Computed values

According to hybrid DFT (HSE06), wurtzite Al₀.₇₅Sc₀.₂₅N co-doped with Mg (4.17% of cation sites) and Si (4.17% of cation sites) (fully relaxed, single Al₃₂Sc₁₂Si₂Mg₂N₄₈ SQS) has a longitudinal wave velocity along the c axis at constant electric displacement of 9.30 km s⁻¹.
According to r²SCAN+rVV10, wurtzite GaN co-doped with Ca (16.7% of cation sites) and Hf (16.7% of cation sites) (zero stress, single Ga₃₂Ca₈Hf₈N₄₈ SQS, monodomain state) (remark: not checked against measurements) has an e33 of 1.42 C/m2, an e31 of -0.59 C/m2, an e15 of -0.30 C/m2 and an e31,f of -1.31 C/m2.